With r²SCAN, we obtain for Sm6Ge2RuS14 (P3) a shear modulus of 35 GPa and a Young's modulus of 90 GPa. Calculations on KAgSe (P6_3/mmc, #194) with r²SCAN yield a shear modulus of 18 GPa and a Young's modulus of 46 GPa.